- low-cristobalite SiO₂(101) (single-silanol coverage: 4.9 nm⁻²), band of the antisymmetric C-H stretch of CH3 bonded to Si (6 modes per cell) at the reacting site before the step O-SiMe3* + GaMe3 → O-GaMe2* + SiMe4 (earlier: SiMe3(NMe2) binds at O-H and loses NMe2 as HNMe2), lateral cell size 1.6 nm²: GGA-PBEsol (remark: not checked against measurements; rough, from few k-points) IIR per cell (in-plane, x + y) 15 km/mol